Simulation summary

| compound | symmetry | case | theory | result | measured |
|---|---|---|---|---|---|
| Pt₂ZnGe₂ | P3̄m1, No. 164 | under 2 GPa | r²SCAN | volume 16.6 A^3/atom | - |
| greenockite (CdS) | - | - | r²SCAN | effective mass of electrons 0.16 m₀ | electron mass 0.2 m_e (0 K) |